## Nd$_2$BC in C2/m
vdW-DF3-opt2 results
ρ: 6.11 g/cm³
ΔE vs. competing phases: 2 meV per atom
density of states at the Fermi level: 0.60 per eV per atom

## Na$_2$KAsO$_4$ in I$\bar{4}$2m
r2SCAN meta-GGA results
ρ: 3.14 g/cm³
E$_{coh}$: 4.03 eV per atom

## scandium molybdenum oxide (Sc$_2$MoO$_6$) in P4$_2$/mnm
r2SCAN+rVV10 results
ρ: 4.48 g/cm³
ΔE vs. competing phases: 24 meV per atom
E$_{coh}$: 6.61 eV per atom

## Ca$_4$Ni$_3$C$_3$N$_2$ in C2/m
DFT-LDA results
ρ: 3.99 g/cm³
ΔE vs. competing phases: 69 meV per atom
density of states at the Fermi level: 0.50 per eV per atom

## barium scandium oxide (Ba$_3$Sc$_2$O$_6$) in I4/mmm
r2SCAN+rVV10 results
ρ: 5.45 g/cm³
ΔE vs. competing phases: -6 meV per atom
E$_{coh}$: 6.32 eV per atom

## CaHg2Te3 in Cc
r2SCAN+rVV10 results
ρ: 6.06 g/cm³
ΔE vs. competing phases: 147 meV per atom
E$_{coh}$: 2.45 eV per atom

## ZnN$_6$ in C2
r2SCAN meta-GGA results
ρ: 2.52 g/cm³
ΔE vs. competing phases: 415 meV per atom
E$_{coh}$: 3.92 eV per atom

## YFe2 in P63/mmc
r2SCAN meta-GGA results
ρ: 6.59 g/cm³
ΔE vs. competing phases: 63 meV per atom
E$_{coh}$: 4.44 eV per atom
density of states at the Fermi level: 0.99 per eV per atom

## Sm-Ni-Ga compound Sm$_3$Ni$_6$Ga$_2$ in Im$\bar{3}$m
r2SCAN meta-GGA results
ρ: 8.81 g/cm³
ΔE vs. competing phases: 1 meV per atom
density of states at the Fermi level: 0.72 per eV per atom

## NbPd6Al in P4/mmm
r2SCAN meta-GGA results
ρ: 10.52 g/cm³
ΔE vs. competing phases: 60 meV per atom
E$_{coh}$: 4.82 eV per atom
density of states at the Fermi level: 0.39 per eV per atom

## quaternary Heusler SnRhCoMn
r2SCAN meta-GGA results
ρ: 9.64 g/cm³
ΔE vs. competing phases: 3 meV per atom
E$_{coh}$: 4.53 eV per atom
density of states at the Fermi level: 0.30 per eV per atom

## Ca-Ni-Ga compound CaNi$_4$Ga$_2$ in I4/mcm
r2SCAN meta-GGA results
ρ: 6.90 g/cm³
ΔE vs. competing phases: 35 meV per atom
E$_{coh}$: 4.13 eV per atom
density of states at the Fermi level: 0.67 per eV per atom

## TaNb2AlB8 in P6/mmm
r2SCAN meta-GGA results
ρ: 7.34 g/cm³
ΔE vs. competing phases: 54 meV per atom
E$_{coh}$: 6.70 eV per atom
density of states at the Fermi level: 0.26 per eV per atom

## Pb$_5$Te$_4$Se in R$\bar{3}$m
vdW-DF-cx results
ρ: 8.25 g/cm³
ΔE vs. competing phases: 4 meV per atom

## Sc$_2$AsTe in R$\bar{3}$m
r2SCAN meta-GGA results
ρ: 5.29 g/cm³
ΔE vs. competing phases: 38 meV per atom
E$_{coh}$: 4.81 eV per atom
density of states at the Fermi level: 0.47 per eV per atom

## PbLi$_2$GeS$_4$ in I$\bar{4}$2m
r2SCAN meta-GGA results
ρ: 4.18 g/cm³
ΔE vs. competing phases: -15 meV per atom
E$_{coh}$: 3.65 eV per atom
experiment: density = 4.244 g/cm³ (tetragonal, 173 K, calculated from X-ray cell)

## zircon-type CrGdO$_4$
r2SCAN meta-GGA results
ρ: 5.57 g/cm³
ΔE vs. competing phases: -14 meV per atom
E$_{coh}$: 5.94 eV per atom
density of states at the Fermi level: 0.22 per eV per atom

## Hf-Fe-Sn compound Hf$_3$Fe$_8$Sn in R3m
r2SCAN meta-GGA results
ρ: 10.55 g/cm³
ΔE vs. competing phases: -4 meV per atom
E$_{coh}$: 5.17 eV per atom
density of states at the Fermi level: 0.38 per eV per atom

## BiSbO4 in Pnna
r2SCAN+rVV10 results
ρ: 8.22 g/cm³
ΔE vs. competing phases: 7 meV per atom
E$_{coh}$: 4.37 eV per atom

## Ho-Pt-Ga compound HoPtGa in Pnma
r2SCAN meta-GGA results
ρ: 12.44 g/cm³
ΔE vs. competing phases: -70 meV per atom
density of states at the Fermi level: 0.48 per eV per atom

## LaNi2Ga5 in Immm
r2SCAN meta-GGA results
ρ: 7.47 g/cm³
ΔE vs. competing phases: 7 meV per atom
E$_{coh}$: 4.00 eV per atom
density of states at the Fermi level: 0.32 per eV per atom

## bismuth selenide (Bi$_3$Se$_4$) in R$\bar{3}$m
r2SCAN+D4 results
ρ: 7.62 g/cm³
ΔE vs. competing phases: 78 meV per atom
density of states at the Fermi level: 0.38 per eV per atom

## CoLa$_{16}$O$_{16}$Se$_3$S$_8$ in Cm
r2SCAN meta-GGA results
ρ: 5.60 g/cm³
ΔE vs. competing phases: 94 meV per atom
E$_{coh}$: 6.36 eV per atom

## Ni6CuAl in P4/mmm
r2SCAN meta-GGA results
ρ: 8.47 g/cm³
ΔE vs. competing phases: 38 meV per atom
E$_{coh}$: 4.60 eV per atom
density of states at the Fermi level: 0.68 per eV per atom

## CrB-type CoY
r2SCAN meta-GGA results
ρ: 5.87 g/cm³
ΔE vs. competing phases: 17 meV per atom
E$_{coh}$: 4.52 eV per atom
density of states at the Fermi level: 0.26 per eV per atom

## PbNiO3 in R3c
r2SCAN+U results
ρ: 8.81 g/cm³
ΔE vs. competing phases: -19 meV per atom

## Hg$_3$S$_2$F$_2$ in I2$_1$3
r2SCAN+rVV10 results
ρ: 8.83 g/cm³
ΔE vs. competing phases: -61 meV per atom
E$_{coh}$: 2.37 eV per atom
experiment: density = 8.64 g/cm³ (powder, pycnometry)

## niobium tungsten selenide (Nb$_3$WSe$_8$) in Cm
r2SCAN+rVV10 results
ρ: 6.93 g/cm³
ΔE vs. competing phases: 9 meV per atom
E$_{coh}$: 5.10 eV per atom
density of states at the Fermi level: 0.20 per eV per atom

## strontium hafnium molybdenum oxide (Sr$_{24}$Hf$_5$MoO$_{36}$) in P$\bar{3}$
r2SCAN0 results
ρ: 6.00 g/cm³
ΔE vs. competing phases: 63 meV per atom

## Si$_{15}$CS$_{32}$ in I$\bar{4}$
B3LYP results
ρ: 2.15 g/cm³
ΔE vs. competing phases: 119 meV per atom

## Li2CdSiS4 in Pmn21
r2SCAN meta-GGA results
ρ: 2.84 g/cm³
ΔE vs. competing phases: -31 meV per atom
E$_{coh}$: 3.72 eV per atom
experiment: density = 2.88 g/cm³ (orthorhombic, X-ray density)

## Hg3BeTe4 in I-42m
r2SCAN meta-GGA results
ρ: 7.36 g/cm³
ΔE vs. competing phases: 18 meV per atom
E$_{coh}$: 2.03 eV per atom